First-principles data

| Compound | Symmetry | System | Theory | Result |
|---|---|---|---|---|
| monoclinic GaInAlPSb₂ | P2₁, no. 4 | neutral antimony on the phosphorus site, 24-atom cell, from the pure elements | PBEsol | ΔE_f 0.50 eV |
| CoTc | P4/mmm | - | PBE | density of electronic states g(E) within roughly 0.4 eV on either side of the Fermi level 1.270 states/eV per atom; polarization-averaged intraband plasma energy 7.039 eV; in-plane Drude plasma frequency 7.429 eV; unscreened plasma frequency along c 6.186 eV; ρ × λ (directional average) 4.794 10⁻¹⁶ Ω m²; ρ_0λ within the basal plane 4.417 10⁻¹⁶ Ω m² |